Q: What does r2SCAN give for an O vacancy with added H near the interface of amorphous HfO2 on amorphous InGaZn4O7 (1.8 Å into the amorphous InGaZn4O7 from interface 1) (remark: one site in one model; one charge is only metastable; the glass itself may hold the carrier; the passivant doesn't stay bonded at the defect; includes a wider rearrangement of the stack; the same calculation in HSE06 missed its lab check)?
A: The transition level above valence band of amorphous InGaZn4O7 (+3/+1) is 1.77 eV.

Task: estimate the HISS result for N_O point defect close to the interface of amorphous Al$_2$O$_3$ on amorphous InGaZn$_4$O$_7$ (6.4 Å into the amorphous InGaZn4O7 from interface 1) (remark: one site in one model; includes a wider rearrangement of the stack; the same calculation in HSE06 missed its lab check).
Answer: transition level above valence band of amorphous InGaZn4O7 (+3/+2) 1.66 eV, transition level above valence band of amorphous InGaZn4O7 (+2/+1) 1.91 eV, transition level above valence band of amorphous InGaZn4O7 (+2/-1) 1.96 eV and transition level above valence band of amorphous InGaZn4O7 (+1/-1) 1.98 eV